{"formula": "Al₄GeO₈", "sg": "C2/m, No. 12", "case": "-1% uniaxial strain along [100]", "lab value": "unstrained Al4GeO8 (phase not stated): density = 3.63 g/cm³", "xc": "r²SCAN", "lattice constant a [Å]": 11.61, "lattice constant b [Å]": 2.918, "lattice constant c [Å]": 9.139, "density [g/cm³]": 4.008, "mean distance to the nearest neighbour [Å]": 1.793, "shortest distance from Al to its first shell of neighbours [Å]": 1.741}
{"formula": "Ba₂InSr", "sg": "P4/mmm, No. 123", "xc": "r²SCAN", "lattice constant a [Å]": 4.326, "lattice constant c [Å]": 10.79, "density [g/cm³]": 3.924, "mean distance to the nearest neighbour [Å]": 3.817}